Calculated properties

crystal  symmetry  method  result
Sc$_{5}$HfIn$_{2}$  Pbam, orthorhombic  DFT (r2SCAN)  magnetic moment at the Hf site 0.64 Bohr magnetons; magnetic moment at the In site -0.06 Bohr magnetons
orthorhombic Ni10HfSr  Pmmm  DFT (r2SCAN)  magnetic moment at the Sr site -0.04 Bohr magnetons; magnetic moment at the Hf site -0.10 Bohr magnetons
Tl$_{4}$MgU$_{3}$Te$_{8}$  R$\bar{3}$m, rhombohedral  r2SCAN+rVV10  magnetic moment at the U site 2.57 Bohr magnetons
Ni$_{7}$RhPt$_{2}$  P$\bar{1}$, triclinic  DFT (r2SCAN)  magnetic moment at the Rh site 0.57 Bohr magnetons; magnetic moment at the Pt site 0.28 Bohr magnetons
K$_{2}$Na$_{2}$NpO$_{4}$  C2/m, monoclinic  r2SCAN+U  magnetic moment at the Np site 2.60 Bohr magnetons
LiLa$_{2}$PtO$_{6}$  P2$_{1}$/c, monoclinic  DFT (r2SCAN)  magnetic moment at the Pt site 0.31 Bohr magnetons
Co$_{2}$Te$_{3}$  R$\bar{3}$c, rhombohedral  DFT (r2SCAN)  magnetic moment at the Co site 1.14 Bohr magnetons; magnetic moment at the Te site -0.05 Bohr magnetons
Ba$_{2}$CuFe$_{2}$F$_{14}$  C2/c, monoclinic  r2SCAN+U  magnetic moment at the Cu site -1.16 Bohr magnetons; magnetic moment at the Fe site 3.64 Bohr magnetons
Ruddlesden–Popper Sr$_{3}$Rh$_{2}$O$_{7}$  -  DFT (r2SCAN)  magnetic moment at the Rh site 0.52 Bohr magnetons
MnRuZn2  P4/mmm  DFT (r2SCAN)  magnetic moment at the Mn site 3.83 Bohr magnetons; magnetic moment at the Ru site 0.66 Bohr magnetons
Fr$_{2}$EuAgBr$_{6}$  Fm$\bar{3}$m, cubic  r2SCAN+rVV10  magnetic moment at the Ag site -0.12 Bohr magnetons; magnetic moment at the Eu site 6.37 Bohr magnetons; magnetic moment at the Br site -0.05 Bohr magnetons
Y$_{8}$SiBi$_{5}$  I$\bar{4}$, tetragonal  r2SCAN+rVV10  magnetic moment at the Si site -0.08 Bohr magnetons
Ac$_{2}$Ni$_{2}$Se  R$\bar{3}$m, rhombohedral  r2SCAN+rVV10  magnetic moment at the Ni site 0.25 Bohr magnetons
LiV$_{2}$Br$_{8}$  C2/m, monoclinic  r2SCAN+U+rVV10  magnetic moment at the V site 1.48 Bohr magnetons
Ba4NpSe6  R-3c  r2SCAN+rVV10  magnetic moment at the Np site 3.04 Bohr magnetons; magnetic moment at the Se site -0.04 Bohr magnetons
BaLa  P4/nmm  DFT (r2SCAN)  magnetic moment at the Ba site -0.15 Bohr magnetons; magnetic moment at the La site 0.16 Bohr magnetons